r²SCAN predicts that ordered Ge₀.₇₅Si₀.₂₅O₂ (C2/m) has a G of 165 GPa and an E-modulus of 410 GPa.
r²SCAN predicts that In₄C (Pmma) has a total magnetic moment per atom of 0.0 μ_B/atom.
r2SCAN+U predicts that MnCrBO₄ (Pnma) has a mass per unit volume of 4.61 g/cm3.
HSE gives AgAu₆Zn₂Al (P2₁) a theoretical E_gap of 0.0 eV.
r²SCAN predicts that LiV₄O₆ (Ia3̄) (remark: the magnetic order is undecided) has a largest atom-resolved magnetic moment of 2.09 μ_B, a saturation magnetization of 0.00 T and a magnetic energy difference ΔE = E_other − E_FM (lowest-energy other order) of -17 meV per magnetic atom.
r²SCAN predicts that FeB-type HfB (Pnma) (no spin) has a ΔH_f of -0.8 eV/atom. Experiment gives HfB (phase not stated) a formation enthalpy of -47 kcal/mol (298 K).
r²SCAN gives RuNb2O6 (P42/mnm) a theoretical minimum direct band gap of 0.77 eV.
r2SCAN+rVV10 gives Bi₂FeMoO₇(101) (P4₁) a γ_surf of 0.8 J/m^2.
r2SCAN+rVV10 predicts that Mo₃As₅ (Cm) has a volume per atom of 17 Å^3/atom.
r²SCAN gives YScO3 (R3c) a volume per atom of 13 Å^3/atom.
r²SCAN predicts that MnCo₂Ga₄ (Cmmm) has a G of 76 GPa and an E-modulus of 187 GPa.
r2SCAN+rVV10 gives Au3SeF (P-1) a volume per atom of 18 Å^3/atom.
spin-polarised G0W0 from HSE06 (with PBEsol+U's spin-orbit coupling added) gives CrMoO₃ (R3c) (start: HSE06) a QP band gap E_g (G0W0/HSE06, with SOC) of 2.60 eV, a conduction-band-edge exchange splitting ΔE_ex (G₀W₀/HSE06 + SOC) of 0.85 eV and a separation between the CBM and the lowest empty d state in spin-orbit-corrected one-shot GW starting from HSE06 of 0.00 eV.
PET-OMATPES, in a cluster expansion on structures that the potential relaxed and DFT didn't predicts that FePd₆Au (Fm3̄m) (pair: Au Fe) has a cluster-expansion ordering energy based on a machine-learned interatomic potential of -37 meV per atom.
r²SCAN gives BaMo₂O₆ (R3m) a theoretical E_gap of 0.0 eV.
HSE gives CsLiMn2P2 (P4/nmm) a theoretical minimum direct band gap of 1.48 eV.
r²SCAN gives Mo₅Si₂ (P1) a mass per unit volume of 8.73 g/cm3, an energy relative to competing phases of 51 meV per atom, a cohesion energy of 5.65 eV/atom and a density of states at the Fermi energy of 0.46 per eV per atom.
r2SCAN+rVV10 gives MoSe3 (P-1) (no spin) a ΔH_f of -0.3 eV/atom.
r²SCAN predicts that CaAl₂TaS₆ (P2/m) has a ΔH_f of -1.4 eV/atom.
HSE predicts that chalcopyrite CdSiAs₂ (I4̄2d) has a volume per atom of 24 Å^3/atom.
GGA-PBEsol gives CrMn₂SiC (Cmcm) a mass per unit volume of 6.66 g/cm3, an energy relative to competing phases of 82 meV per atom and a density of states at the Fermi energy of 0.67 per eV per atom.
r²SCAN predicts that CoNi₃Be₄ (R3) has a G of 47 GPa and an E-modulus of 129 GPa.
r2SCAN+U gives FeIn₄SbO₁₀ (Pm) a total magnetic moment per atom of 0.0 μ_B/atom.
r2SCAN+rVV10 predicts that Sn₇Se₅₀ (P1) (no spin) has a mass per unit volume of 5.00 g/cm3 and a cohesion energy of 2.94 eV/atom.